Calculated properties

1. zinc oxide, nearest-neighbor Na_Zn–Va_O pair, charge -1, Cs symmetry, atom: the defect's Na, with 3 O as neighbours: DFT-r2SCAN on-site force constant (stiffest axis, with all other atoms held) 7.42 eV/Å², on-site force constant (middle axis, with all other atoms held) 6.57 eV/Å², on-site force constant (softest axis, with all other atoms held) 3.69 eV/Å²
2. gallium nitride, Na_Ga defect, charge 0, Cs but nearly C3v symmetry, atom: the defect's Na, with 4 N as neighbours: DFT-r2SCAN (remark: a nearby empty level may soften the modes too much) on-site force constant (stiffest axis, with all other atoms held) 7.81 eV/Å², on-site force constant (middle axis, with all other atoms held) 6.83 eV/Å², on-site force constant (softest axis, with all other atoms held) 6.64 eV/Å²
3. HfO2 [Pca21], La on Hf's site next to N on O's site, charge +2, at a 3-fold site of O, C1 symmetry, atom: the defect's N, with 2 O, 2 Hf and 1 La as neighbours: DFT-r2SCAN on-site force constant (stiffest axis, with all other atoms held) 29.9 eV/Å², on-site force constant (middle axis, with all other atoms held) 21.5 eV/Å², on-site force constant (softest axis, with all other atoms held) 11.2 eV/Å²
4. 4H-silicon carbide [P6_3mc, hexagonal], nearest-neighbor As_Si–N_i pair, 4H polytype, charge +1, C1 symmetry, atom: the defect's N, with 1 C and 2 Si as neighbours: DFT-r2SCAN on-site force constant (stiffest axis, with all other atoms held) 55.1 eV/Å², on-site force constant (middle axis, with all other atoms held) 42.0 eV/Å², on-site force constant (softest axis, with all other atoms held) 6.37 eV/Å²
5. indium phosphide, nearest-neighbor Cd_In–N_P pair, charge -1, C3v symmetry, atom: the defect's N, with 3 In and 1 Cd as neighbours: DFT-r2SCAN on-site force constant (stiffest axis, with all other atoms held) 11.1 eV/Å², on-site force constant (middle axis, with all other atoms held) 11.1 eV/Å², on-site force constant (softest axis, with all other atoms held) 7.48 eV/Å²
6. diamond-cubic Ge [Fd-3m], S on Ge's site next to interstitial O, at the measured lattice, charge +2, Cs symmetry, atom: the defect's O, with 2 Ge as neighbours: DFT-r2SCAN on-site force constant (stiffest axis, with all other atoms held) 37.7 eV/Å², on-site force constant (middle axis, with all other atoms held) 7.97 eV/Å², on-site force constant (softest axis, with all other atoms held) 0.77 eV/Å²
7. hexagonal lanthanum oxide, nearest-neighbor Hf_La–O_i pair, charge -1, C3 but nearly C3v symmetry, atom: the defect's O, with 1 Hf, 7 O and 3 La as neighbours: DFT-r2SCAN (remark: the structure may be metastable in r2SCAN) on-site force constant (stiffest axis, with all other atoms held) 26.4 eV/Å², on-site force constant (middle axis, with all other atoms held) 5.07 eV/Å², on-site force constant (softest axis, with all other atoms held) 5.06 eV/Å²
8. CuAu-I ordered InGaAs2 [P-4m2], Be on Ga's site next to S on As's site, In and Ga in alternate (001) planes (the real alloy is mostly random), charge 0, Cs symmetry, atom: the defect's S, with 1 Be, 1 Ga and 2 In as neighbours: DFT-r2SCAN on-site force constant (stiffest axis, with all other atoms held) 6.90 eV/Å², on-site force constant (middle axis, with all other atoms held) 6.00 eV/Å², on-site force constant (softest axis, with all other atoms held) 4.45 eV/Å²